Computed values

Q: What does HSE06 on r²SCAN geometries give for an O atom (bonded to 2 In and 2 Zn; 3.82 Å from the defect) at interstitial H (charge -1; as H on metal; nearest metals Zn at 1.5 Å, Ga at 2.5 Å, Ga at 2.7 Å, In at 2.9 Å and Ga at 3.0 Å) in amorphous InGaZnO<sub>4</sub> generated with a cooling rate of 3 K/ps (remark: such values missed their lab check; a learned potential made the glass; usually not the lowest form at this charge; includes a lasting rearrangement of the glass)?
A: The quadrupole coupling C_Q of ¹⁷O is -1.84 MHz.